DFT results

MACE-MPA-0 (machine-learned potential) gives zinc-blende BrCu(110) (slab thickness = 8.1 Å) an E<sub>surf</sub> of 0.04 J/m^2.
MACE-MPA-0 (machine-learned potential) predicts that MgO(100) (P4<sub>2</sub>/mnm, #136) (slab thickness = 8.3 Å) has an E<sub>surf</sub> of 0.96 J/m^2. In the lab, MgO (phase not stated) shows a surface energy of 1.2 J/m² ((100) face, 77 K, effective fracture surface energy, in liquid N2, cleavage).
DFT (PBE) predicts that GeN<sub>4</sub>Si<sub>2</sub>(010) (P2<sub>1</sub>/m, #11) (slab thickness = 5.9 Å) (remark: doubtful: it includes the strain energy of another functional's geometry) has an E<sub>surf</sub> of 2.30 J/m^2.
PET-OMat-S (machine-learned potential) gives CrCuInRu(110) (P4mm, #99) (slab thickness = 9.1 Å) (remark: not the ground state; doubtful: the cells may differ in a second way, such as a distortion that only some of them made, so their differences needn't come from the stated change) an E<sub>surf</sub> of 1.03 J/m^2.
PET-OMAD-S (machine-learned potential) gives NTa(11-20) (P-6m2, #187) (slab thickness = 5.8 Å) an E<sub>surf</sub> of 3.02 J/m^2.
r2SCAN+D4 gives alpha-CaF<sub>2</sub>(111) (slab thickness = 18.8 Å) an E<sub>surf</sub> of 0.55 J/m^2. In experiments on it, the surface energy is 0.45 J/m² (single crystal, (111) face, low temperature, cleavage).
PET-MAD-S 1.6 (machine-learned potential) gives ordered Mg<sub>0.25</sub>Cd<sub>0.75</sub>O(010) (Cm, #8) (slab thickness = 5.3 Å) an E<sub>surf</sub> of 1.05 J/m^2.
DFT (PBEsol) gives Pb<sub>6</sub>S<sub>5</sub>Se(10-10) (P-3m1, #164) (slab thickness = 10.9 Å) an E<sub>surf</sub> of 0.47 J/m^2.
DFT (PBEsol) predicts that PbSeSnTe(11-20) (R3m, #160) (slab thickness = 4.4 Å) has an E<sub>surf</sub> of 0.26 J/m^2.
PET-OMat-S (machine-learned potential) gives the (100) surface of CeFeSi (P4/nmm) (6.1 Å film) an E<sub>surf</sub> of 1.33 J/m^2.
SevenNet-l3i5 (machine-learned potential) gives B<sub>2</sub>C<sub>3</sub>Th<sub>3</sub>(110) (P2/m, #10) (slab thickness = 5.2 Å) an E<sub>surf</sub> of 0.73 J/m^2.
DFT (PBEsol) gives CuNiRu(110) (I4mm, #107) (slab thickness = 9.1 Å) (remark: doubtful: it includes the strain energy of another functional's geometry) an E<sub>surf</sub> of 2.57 J/m^2.